* α-cristobalite SiO$_{2}$(101) surface with 4.9 single silanol groups per nm², C atom (in C12H15HfS; bonded to H, 2 C and Hf; one of 8 alike) of the adsorbed product of the step O-Hf(MeCp)2(OMe)* + H2S → O-Hf(MeCp)2(SH)* + MeOH (earlier: Hf(MeCp)2Me(OMe) binds at O-H and loses Me as CH4), surface concentration Γ = 0.61 nm⁻²: HSE06 ΔSCF on r2SCAN+rVV10 geometries (remark: its lab check passed, but had no case like this; the product may have lower forms) core-level C 1s binding energy (from the vacuum level of the adsorbate-free surface, calibrated to one measured line) 290.28 eV